Calculated properties

Ag₂SmGe₂ (I4/mmm)
functional: r²SCAN
mass density: 8.50 g/cm^3
ΔE vs. competing phases: -3 meV atom⁻¹
Fermi-level density of states: 0.20 per eV per atom

AlKF₄ (P4/mbm)
functional: r²SCAN
mass density: 3.03 g/cm^3
ΔE vs. competing phases: -11 meV atom⁻¹
energy of cohesion: 4.97 eV/atom